{"compound": "thermal ALD of NiAl on Al-terminated NiAl(100) from NiCl2, then AlI3, then H2", "system": "doses: 10 Pa for 2 s then 100 Pa for 10 s then 100 Pa for 10 s, with 5 s purges", "method": "a mean-field microkinetic model on r2SCAN+rVV10//rev-vdW-DF2 (worse than guessing on published processes)", "remark": "this model missed its lab check; growth may be false or begin too cold, as the functionals may put it too far downhill; growth from the precursor alone may be false; self-limited growth, off the film's composition, with solid NiI2 favoured", "net Al gain per ALD cycle at a substrate temperature of 100 °C [atoms/nm²]": 0.00, "net Ni gain per ALD cycle at a substrate temperature of 100 °C [atoms/nm²]": 3.5}